Simulation summary

Crystal & Space group & Theory & Remark & ε(0) \\
\hline
cubic Sc$_4$MgCdS$_8$ & F$\bar{4}$3m, No. 216 & PBEsol & doubtful & 16 \\
tetragonal GeSiO$_4$ & I4$_1$md, No. 109 & PBEsol & - & 13 \\